Simulation summary

At the DFT-PBEsol level, the band of the Si-O stretch of O bonded to Hf and Si (mixed with the Hf-O stretch of O bonded to Hf and Si; one mode per cell) at the reacting site before the step O-HfI3* + NH3 → O-HfI2(NH2)* + HI (earlier: HfI4 binds at O-H and loses I as HI) on (101) surface of α-cristobalite SiO$_2$ with 4.9 Q³ silanols/nm² (1.6 nm² cell) (remark: such values missed their lab check in r2SCAN+rVV10) shows a harmonic vibrational wavenumber ν̃ of 995 1/cm.